Ag<sub>5</sub>AsInO<sub>6</sub> (P312), +1% equibiaxial strain in (0001) by SevenNet-0 (machine-learned potential) -> total energy per atom referenced to zero strain 1.562 meV/atom, average in-plane stress (tensile positive) 1.743 GPa